{"formula": "monoanion [Pd(SO₄)(OH)(H₂O)₂]⁻ in water solution", "case": "square planar, singlet, ligand bound by 1 sulfuryl O; ligand, in any protonation state: sulfate", "xc": "B3LYP-D4/C-PCM with no outer waters", "palladium–sulfuryl O bond length [Å]": 2.021, "Pd–OH distance [Å]": 1.964, "distance from Pd to the nearest coordinated water oxygen [Å]": 2.091, "maximum Pd–O distance to coordinated water [Å]": 2.105}